Simulation summary

| Compound | Space group | Functional | Mixing energy relative to CuAlCOCl4 and AgAlCOCl4 in the P-1 structure [meV atom⁻¹] |
|---|---|---|---|
| CuAgAl2C2O2Cl8 | P1 | DFT-LDA | 3.060 |